We ran TASK on the (110) surface of Zr2RuZn (space group P4/mmm) (11.5 Å film) and found that its work function φ is 3.74 eV.

When the (001) face of intermetallic SrMgAg (space group #62) (8.8-Å-thick slab) is calculated with vdW-DF-cx, the work function φ is 1.60 eV.

When the (101̄0) face of hexagonal Ti₃Sn (5.1-Å-thick slab) is calculated with PBEsol, the work function φ is 4.43 eV.

When the (110) surface of TiPd2Zn3 (space group P4mm) (9.0 Å film) is calculated with PBEsol, the work function φ is 4.59 eV.

We ran HSEsol on the (110) surface of SnSeTe (space group Pnma) (7.8 Å film) and found that its work function φ is 4.95 eV.

When the (010) surface of Ga5Ge (space group Cmmm) (17.9 Å film) is calculated with PBEsol, the work function φ is 4.27 eV.

When the (001) surface of ZrPdSb (space group Pnma) (7.9 Å film) is calculated with mBEEF, the work function φ is 3.75 eV.

When the (110) face of LaCu₂SnSb (lanthanum copper tin antimonide) (space group #129) (6.6-Å-thick slab) is calculated with r2SCAN+SOC (remark: doubtful: the cells may differ in a second way, such as a distortion that only some of them made, so their differences needn't come from the stated change), the work function φ is 4.10 eV.

We ran r2SCAN on the (101̄1) face of Ti₂Cr₂C₃ (titanium chromium carbide) (space group #166) (7.6-Å-thick slab) (remark: doubtful) and found that its work function φ is 4.47 eV.

We ran r2SCAN+rVV10 on the (112̄0) face of Hf₃NbN₄ (hafnium niobium nitride) (space group #166) (7.9-Å-thick slab) and found that its work function φ is 3.76 eV.

When the (010) face of Sc₆Te₃SeS₂ (space group #12) (5.8-Å-thick slab) is calculated with r2SCAN+SOC, the work function φ is 3.06 eV.

When the (101) face of intermetallic Ta₂Ru₃Al (space group #123) (11.8-Å-thick slab) is calculated with optB88-vdW, the work function φ is 3.61 eV.

We ran GAM on the (100) surface of Y2Co2Ga (space group Cmmm) (7.4 Å film) (remark: doubtful) and found that its work function φ is 3.38 eV.

When the (100) surface of TiCoAl (space group I4mm) (5.6 Å film) is calculated with PBEsol, the work function φ is 3.93 eV.

When the (101) surface of V8Sn (space group I4/mmm) (11.5 Å film) is calculated with PBEsol, the work function φ is 3.75 eV.

We ran PBEsol on the (100) face of Ta₃NbN₄ (tantalum niobium nitride) (space group #44) (7.3-Å-thick slab) and found that its work function φ is 4.42 eV.

When the (112̄0) face of intermetallic Ag₃Cu₂Al₃ (space group #160) (4.2-Å-thick slab) is calculated with r2SCAN, the work function φ is 4.34 eV.

When a (10-10) film of Ca6AuSb2 (about 14 Å thick (on the ordered crystal's own axes), with La for the outermost Ca) is calculated with rev-vdW-DF2, the work function φ is 2.98 eV.

When the (100) face of intermetallic CaAg₂Sn (space group #59) (12.2-Å-thick slab) is calculated with HSE06, the work function φ is 3.75 eV.

When the (010) face of intermetallic La₃Ni₄Ga₂ (space group #12) (4.2-Å-thick slab) is calculated with vdW-DF2, the work function φ is 3.24 eV.

We ran LDA on a two-dimensional crystal of Ni₂PTe₂ (space group #194) (1L) (remark: doubtful) and found that its work function φ is 4.47 eV.

When the (010) face of intermetallic MnFe₂Co₈Ni (space group #35) (10.5-Å-thick slab) is calculated with HSE06, the work function φ is 4.08 eV.

We ran r2SCAN+SOC on the (001) face of intermetallic CaIn₂Ir₄Sn₄ (space group #121) (9.6-Å-thick slab) and found that its work function φ is 4.75 eV.

We ran BLYP on a (0001) film of TaRu3 (about 9 Å thick) and found that its work function φ is 3.97 eV.

We ran LDA on the (001) face of intermetallic CaLa₂Zn (space group #71) (12.3-Å-thick slab) and found that its work function φ is 2.71 eV.

When the (11-20) surface of HfZrAsP (space group P-6m2) (9.2 Å film) is calculated with MS1, the work function φ is 3.82 eV.

When the (001) face of BaPtGe (barium platinum germanide) (space group #198) (10.1-Å-thick slab) is calculated with r2SCAN, the work function φ is 2.88 eV.

We ran r2SCAN on the (112̄0) face of intermetallic CoPt₃Cu₃ (space group #160) (4.0-Å-thick slab) and found that its work function φ is 4.74 eV.

We ran BLYP on the (100) surface of WMo2Al8 (space group C2/m) (9.0 Å film) and found that its work function φ is 3.44 eV.

When the (110) surface of Mg3PtPd2 (space group P4/mmm) (12.7 Å film) is calculated with PBEsol, the work function φ is 4.07 eV.

When the (001) face of Na₂IrO₄ (sodium iridium oxide) (space group #12) (5.2-Å-thick slab) is calculated with TASK, the work function φ is 4.20 eV.

When the (112̄0) face of YHfN₂ (yttrium hafnium nitride) (space group #166) (9.8-Å-thick slab) is calculated with r2SCAN, the work function φ is 2.83 eV.